Computed values

r2SCAN gives Cl substituting for Si at the (110) twin boundary in MnP-type NiSi (substituting for Si 3.3 Å from the boundary plane, one solute atom per 0.68 nm²) (remark: not checked against measurements) a segregation energy from a substitutional site in bulk NiSi (negative if bound) of 0.16 eV.